First-principles data

A (102) slab of TiW2MnFe5Al3 [I-4m2] (spin-paired calculation) was studied in DFT-r2SCAN (remark: may be polar), where its surface energy σ equals 3.75 J m-2.